Computed values

Q: What does r²SCAN give for the C self-interstitial adjacent to Cl replacing C (C_i–Cl_C) in 4H-silicon carbide (C_h site, net magnetic moment 0 μB at q = +1 and 1 μB at q = 0, not the lowest-energy form but a metastable one at q = +1) (remark: it has rearranged away from the named sites; this method missed its lab check)?
A: The (+1/0) donor level above the valence band is 1.83 eV and the (+1/0) donor level below the conduction band is 0.78 eV.

Q: What does r²SCAN give for F replacing O adjacent to Ca replacing Al (F_O–Ca_Al) in alpha-alumina (R-3c) (most stable configuration of each charge state) (remark: not checked against measurements)?
A: The (0/−2) transition level above the valence band is 6.88 eV, the pressure coefficient of ε(0/-2) − EV is 17 meV/GPa and the d(EC − ET)/dp, 0/-2 level is 33 meV/GPa.

Q: What does DD-r2SCAN give for B replacing Ga adjacent to an As-on-Ga antisite (B_Ga–As_Ga) in ZB gallium arsenide (most stable configuration of each charge state)?
A: The (+1/0) donor level above the valence band is 0.74 eV, the pressure coefficient of ε(+1/0) − EV is 9 meV/GPa and the d(EC − ET)/dp, +1/0 level is 105 meV/GPa.

Q: What does r2SCAN with HSE06 band edges give for Ag on Be's site in wurtzite BeO (P63mc) (remark: less sure for a partly filled d or f shell; an unsure finite-size correction; the host's gap may be too narrow; this method missed its lab check)?
A: The (−1/−3) transition level above the valence band is 9.08 eV and the (−1/−3) transition level below the conduction band is 0.48 eV.

Task: estimate the DD-r2SCAN result for Sc replacing Hf adjacent to Mg replacing Hf (Sc_Hf–Mg_Hf) in ordered Hf0.5Zr0.5O2 (Pc) (atomically ordered alloy, global-minimum geometry for each charge state q) (remark: the pair may not be bound; its two charges lie on unlike sites or axes; not checked against measurements).
Answer: (−1/−3) transition level above the valence band 1.95 eV, pressure coefficient of ε(-1/-3) − EV 4 meV/GPa and d(EC − ET)/dp, -1/-3 level 9 meV/GPa

Q: What does DD-PBE0 on r2SCAN geometries give for amorphous HfSiO4 with one added Ni atom (ensemble mean over amorphous models, lowest-energy site in each) (remark: not checked against measurements; a learned potential made the glass)?
A: The (+2/+1) double donor level above the valence band is 4.09 eV.

Q: What does r2SCAN+rVV10 give for Si-for-Se substitution in a freestanding 1T-phase ZrSe2 monolayer (remark: depends on the cell's size; such values missed their lab check)?
A: The (+1/0) donor level above the valence band is 0.70 eV, the (+1/0) donor level below the conduction band is 0.15 eV and the Fermi-level position of the +1/0 charge-state transition, with the vacuum level as zero is -5.29 eV.

Task: estimate the HSE06 result for Tc replacing Si (Tc_Si) in alpha-quartz silica (net spin moment: 3 μB for charge -2, 4 μB for charge -3, metastable defect configuration for charge -2) (remark: an unsure charge correction).
Answer: (−2/−3) triple acceptor level above the valence band 7.28 eV and (−2/−3) triple acceptor level below the conduction band 0.54 eV

Q: What does DD-r2SCAN give for Sn replacing Zn (Sn_Zn) in sphalerite zinc selenide (N↑ − N↓ equivalent to 0 μB at q = +2 and 1 μB at q = +1)?
A: The (+2/+1) double donor level above the valence band is 1.35 eV and the (+2/+1) double donor level below the conduction band is 1.46 eV.

Q: What does HISS give for N on O's site in MgO (Fm-3m) (net spin 0 μB at charge +3 and 1 μB at charge +2) (remark: it has rearranged away from the named sites; one charge is never the lowest (negative U); this method missed its lab check)?
A: The (+3/+2) triple donor level above the valence band is 0.95 eV and the (+3/+2) triple donor level below the conduction band is 6.86 eV.

Q: What does r²SCAN give for N replacing O (N_O) in hafnium oxide (Pca21) (at the O site with 3 Hf neighbors (average distance 2.10 Å), spin moment 0 μB in the +3 charge state and 1 μB in the +2 charge state) (remark: it has rearranged away from the named sites; this method missed its lab check)?
A: The (+3/+2) triple donor level above the valence band is 0.65 eV and the (+3/+2) triple donor level below the conduction band is 4.28 eV.

Q: What does DD-r2SCAN give for Re replacing Al (Re_Al) in wurtzite aluminum nitride (N↑ − N↓ equivalent to 2 μB at q = +2 and 1 μB at q = +1)?
A: The (+2/+1) double donor level above the valence band is 2.87 eV and the (+2/+1) double donor level below the conduction band is 3.78 eV.

Q: What does DD-RSH-CAM give for Sb replacing Al (Sb_Al) in luzonite Ga0.75Al0.25As (alloy with an ordered atomic arrangement) (remark: a charge may not be stable)?
A: The (0/−1) acceptor level above the valence band is 1.82 eV and the (0/−1) acceptor level below the conduction band is 0.07 eV.

Q: What does HSE06 give for a Fe interstitial defect (Fe_i) in ordered ZnSe0.25S0.75 (P-43m) (alloy with an ordered atomic arrangement) (remark: a lower state may be missing; less sure for a partly filled d or f shell; the host's gap may be too narrow; this method missed its lab check)?
A: The (+2/+1) double donor level above the valence band is 1.33 eV, the (+2/+1) double donor level below the conduction band is 1.70 eV, the (+1/0) donor level above the valence band is 2.94 eV and the (+1/0) donor level below the conduction band is 0.09 eV.

Q: What does HSE06 give for S on Si's site next to Sb on Si's site in diamond cubic Si (Fd-3m) (in its lowest form at each charge)?
A: The (+1/0) donor level above the valence band is 1.06 eV, the pressure coefficient of ε(+1/0) − EV is -7 meV/GPa and the d(EC − ET)/dp, +1/0 level is -11 meV/GPa.

Q: What does r2SCAN with HSE06 band edges give for B replacing O (B_O) in bixbyite yttrium oxide (remark: the host's gap may be too narrow)?
A: The (+2/0) transition level above the valence band is 4.13 eV and the (+2/0) transition level below the conduction band is 1.52 eV.

Task: estimate the HSE06 result for Mo replacing Ti (Mo_Ti) in rhombohedral barium titanate (remark: less sure for a partly filled d or f shell; a charge may not be stable; the host's gap is unsure).
Answer: (+1/0) donor level above the valence band 2.87 eV, (+1/0) donor level below the conduction band 1.28 eV, (0/−1) acceptor level above the valence band 2.95 eV and (0/−1) acceptor level below the conduction band 1.21 eV

Task: estimate the r2SCAN with HSE06 band edges result for Re on Al's site in Al8SbAs7 (F-43m) (an ordered alloy, on the 16e site with 3 As + 1 Sb neighbours at a mean 2.49 Å) (remark: spin-orbit coupling matters here, and is left out; less sure for a partly filled d or f shell; a charge may not be stable).
Answer: (+2/+1) double donor level above the valence band 0.29 eV and (+2/+1) double donor level below the conduction band 1.36 eV

Q: What does DD-RSH-CAM give for Pt replacing Ge (Pt_Ge) in α-germanium selenide (remark: spin-orbit coupling matters here, and is left out; less sure for a partly filled d or f shell)?
A: The (0/−2) transition level above the valence band is 0.87 eV and the (0/−2) transition level below the conduction band is 0.43 eV.

Task: estimate the DD-r2SCAN result for a vacancy on the N sublattice adjacent to P replacing N (V_N–P_N) in hexagonal gallium nitride (net spin moment: 0 μB for charge +1, 1 μB for charge 0, metastable defect configuration for charge +1).
Answer: (+1/0) donor level above the valence band 2.88 eV and (+1/0) donor level below the conduction band 0.81 eV

Task: estimate the HSE06 + a hydrogenic model with r2SCAN's band mass result for Li replacing Zn (Li_Zn) in ordered Mg0.125Zn0.875Se (F-43m) (atomically ordered alloy, substitution at the 4b Wyckoff site, 4 neighbouring Se atoms, average site–Se distance 2.47 Å) (remark: the host's gap may be too narrow; not checked against measurements).
Answer: (0/−1) acceptor level above the valence band 0.13 eV and (0/−1) acceptor level below the conduction band 2.37 eV

Q: What does r²SCAN give for a vacancy on the Zn sublattice adjacent to W replacing In (V_Zn–W_In) in IGZO (P2/m) (cation-ordered model, 6-fold O-coordinated In site, mean neighbour distance 2.19 Å, spin moment 0 μB at charge +1 and 1 μB at charge 0) (remark: one charge would lose its carrier to a band; this method missed its lab check)?
A: The (+1/0) donor level above the valence band is 1.98 eV and the (+1/0) donor level below the conduction band is -0.19 eV.

Task: estimate the HSE06 result for Pd replacing Al (Pd_Al) in yttrium aluminum garnet (YAG) (at the 16a Wyckoff position with 6 O nearest neighbours, average distance 1.92 Å) (remark: less sure for a partly filled d or f shell; the host's gap may be too narrow).
Answer: (+1/0) donor level above the valence band 2.82 eV, (+1/0) donor level below the conduction band 3.46 eV, (0/−1) acceptor level above the valence band 3.34 eV, (0/−1) acceptor level below the conduction band 2.94 eV, (−1/−2) double acceptor level above the valence band 5.18 eV and (−1/−2) double acceptor level below the conduction band 1.11 eV

Q: What does PBEsol on r2SCAN geometries give for one extra Sc atom in carbon-doped silicon oxide (SiCOH) with a 1:3 methyl-to-Si ratio (ensemble mean over amorphous models, lowest-energy site in each) (remark: not checked against measurements; the glass is a bond-switching model)?
A: The (+2/+1) double donor level above the valence band is 1.43 eV and the (+1/0) donor level above the valence band is 4.35 eV.

Task: estimate the G0W0 from r2SCAN + r2SCAN relaxation energies result for a Pt interstitial defect (Pt_i) in wurtzite zinc oxide (P63mc) (remark: a lower state may be missing; spin-orbit coupling matters here, and is left out; less sure for a partly filled d or f shell; the host's gap may be too narrow; not converged with the cell's size; not checked against measurements).
Answer: (+1/0) donor level above the valence band 1.80 eV

Task: estimate the HSE06 result for Ti on Cd's site in zinc-blende CdTe (F-43m) (remark: spin-orbit coupling matters here, and is left out; less sure for a partly filled d or f shell; this method missed its lab check).
Answer: (+1/0) donor level above the valence band 0.71 eV and (+1/0) donor level below the conduction band 0.87 eV

Task: estimate the r²SCAN result for Mo replacing Ga (Mo_Ga) in β-gallium oxide (at the Ga site with 6 O neighbors (average distance 2.00 Å), spin moment 1 μB in the +2 charge state and 2 μB in the +1 charge state) (remark: this method missed its lab check).
Answer: (+2/+1) double donor level above the valence band 1.41 eV and (+2/+1) double donor level below the conduction band 1.61 eV

Task: estimate the r2SCAN with HSE06 band edges result for Br replacing P (Br_P) in zinc-blende aluminum phosphide (F-43m) (remark: a charge may not be stable).
Answer: (+2/+1) double donor level above the valence band 1.90 eV, (+2/+1) double donor level below the conduction band 0.39 eV, (+1/0) donor level above the valence band 2.12 eV and (+1/0) donor level below the conduction band 0.17 eV

Task: estimate the HSE06 result for a Co interstitial defect (Co_i) in zircon-type ZrSiO4 (remark: a lower state may be missing; less sure for a partly filled d or f shell; a charge may not be stable; the host's gap may be too narrow; this method missed its lab check).
Answer: (0/−1) acceptor level above the valence band 5.90 eV and (0/−1) acceptor level below the conduction band 0.56 eV

Q: What does rev-vdW-DF2 give for Ti substitutional at the W site of freestanding single-layer 2H-WTe2 (remark: such values missed their lab check)?
A: The (+1/0) donor level above the valence band is -0.22 eV, the (+1/0) donor level below the conduction band is 1.32 eV, the Fermi-level position of the +1/0 charge-state transition, with the vacuum level as zero is -5.12 eV, the (0/−1) acceptor level above the valence band is 0.42 eV, the (0/−1) acceptor level below the conduction band is 0.68 eV and the Fermi-level position of the 0/-1 charge-state transition, with the vacuum level as zero is -4.48 eV.

Q: What does HSE06 + a hydrogenic model with r2SCAN's band mass give for an Ag interstitial defect (Ag_i) in rock-salt lead selenide (remark: a lower state may be missing; spin-orbit coupling matters here, and is left out; less sure for a partly filled d or f shell; this method missed its lab check)?
A: The (+1/0) donor level above the valence band is 0.72 eV and the (+1/0) donor level below the conduction band is 0.00 eV.

Task: estimate the r2SCAN+rVV10 with HSE06 band edges result for Ta replacing Mg (Ta_Mg) in ordered Mg0.5Zn0.5Se (P-4m2) (alloy with an ordered atomic arrangement) (remark: spin-orbit coupling matters here, and is left out; less sure for a partly filled d or f shell; an unsure finite-size correction; the host's gap may be too narrow).
Answer: (+3/+2) triple donor level above the valence band 0.64 eV and (+3/+2) triple donor level below the conduction band 2.30 eV